Calculated properties

Q: What does r2SCAN meta-GGA give for Ca2Rh2Si (space group C2/c)?
A: The interband ε2 (3 eV) is 10 and the interband ε2 (5 eV) is 5.1.

Q: What does r2SCAN meta-GGA give for potassium metavanadate (KVO3) (space group Pbcm)?
A: The distance to the next valence band is 0.00 eV.

Q: What does r2SCAN meta-GGA give for IrRu2W (space group Amm2)?
A: The plasma frequency is 4.55 eV, the rms Fermi velocity is 4.14 ×10⁵ m/s, the resistivity times mean free path is 11.5 ×10⁻¹⁶ Ω m², the lowest plasma frequency is 4.48 eV, the highest plasma frequency is 4.59 eV and the resistivity times mean free path along best axis is 11.0 ×10⁻¹⁶ Ω m².

Q: What does r2SCAN+rVV10 give for Ba8BiP4 (space group C2/m)?
A: The mean Bader charge (Ba) is 1.21 e, the mean Bader charge (Bi) is -2.04 e and the mean Bader charge (P) is -1.92 e.

Task: estimate the r2SCAN meta-GGA result for Rh3Ta4 (space group P6/mmm).
Answer: resistivity times mean free path along worst axis 15.2 ×10⁻¹⁶ Ω m²

Q: What does r2SCAN+rVV10 shifted to the HSE06 gap give for C10H12N2 (space group Cc)?
A: The refractive index at long wavelengths is 1.77, the electronic permittivity is 3.14, the refractive index at 589 nm is 1.82, the birefringence at long wavelengths is 0.171, the birefringence at 589 nm is 0.195 and the Abbe number is 21.

Q: What does HSE06 hybrid DFT give for MgMnO4Zn (space group Imma)?
A: The theoretical band gap is 2.97 eV.

Q: What does r2SCAN+rVV10 shifted to the HSE06 gap give for C10H14Cl4CoN4 (space group C2/c)?
A: The refractive index at long wavelengths is 1.70, the electronic permittivity is 2.89, the refractive index at 589 nm is 1.73, the birefringence at long wavelengths is 0.192, the birefringence at 589 nm is 0.205 and the Abbe number is 33.

Q: What does HSE06 hybrid DFT give for AlBa5Ir2O11 (space group Pnma)?
A: The theoretical least direct gap is 1.40 eV.

Q: What does r2SCAN meta-GGA give for PdS10Ti5 (space group P-1)?
A: The volume is 18.8 Å³ per atom.

Task: estimate the r2SCAN meta-GGA result for Cu2F8GdLi (space group I222).
Answer: energy above hull 19 meV/atom, cohesive energy 4.60 eV/atom and density 5.18 g/cm³

Task: estimate the r2SCAN meta-GGA result for BGa2Pd8 (space group C2/m).
Answer: interband ε2 (0.5 eV) 91, interband ε2 (0.75 eV) 50, interband ε2 (1 eV) 31, interband ε2 (1.25 eV) 24, interband ε2 (1.5 eV) 22 and interband ε2 (2 eV) 19

Q: What does r2SCAN meta-GGA give for HgPd6Ti (space group P4/mmm)?
A: The unscreened plasma energy of free electrons is 4.28 eV, the least unscreened plasma energy over polarisations is 3.14 eV, the sunlight absorbed by an opaque piece is 37 %, the daylight through a 10 nm film is 11 %, the width of hyperbolic range is 0.00 eV and the mean interband ε2 from 800 to 2500 nm is 31.

Task: estimate the r2SCAN+rVV10 result for CuFrSe3Zr (space group Cmcm).
Answer: volume 27.0 Å³ per atom

Q: What does r2SCAN+U give for CrNbF6 (space group I4/mmm)?
A: The electron mass (along c) is 34 m_e.

Task: estimate the r2SCAN meta-GGA result for NaFeIO6 (space group P312).
Answer: field gradient Vzz (Na) -0.55 ×10²¹ V/m², field gradient's asymmetry (Na) 0.42, quadrupole coupling size (Na) 1.39 MHz, highest NQR line (Na) 0.716 MHz, field gradient Vzz (Fe) -13.0 ×10²¹ V/m² and field gradient's asymmetry (Fe) 0.63